Calculated properties

| crystal | space group | system | method | result |
|---|---|---|---|---|
| C4H8N2OS | P2_1/c, monoclinic | at 4 GPa | sX-LDA | calculated minimum vertical band gap 3.539 eV |
| NaLi2CrF6 | R-3, rhombohedral | - | WC | E_f -3.0 eV/atom |
| ScIr2Al | Fm-3m, cubic | on the lattice of ScIr2Cd | GGA-PBEsol | calculated Eg 0.0 eV |
| Pu2SOF2 | P-4m2 | - | HSE | volume per atom 18 Å³ per atom |